Crystal	Case	Functional	Remark	Transition level above valence band of amorphous In2O3 (+2/+1) [eV]
N-decorated O vacancy near the interface of amorphous HfO2 on amorphous In2O3	2.0 Å into the a-HfO2 from interface 1	HSE06	one site in one model; a metastable level; includes a wider rearrangement of the stack; this method missed its lab check	2.00